Cl adatom on hcp Ru(0001), one per simulation cell, surface unit cell of area 101 Å² by r2SCAN (remark: not checked against measurements) => k∥-conserving fraction of electron reflection 0.89, fraction of electrons reflected into a different band 0.18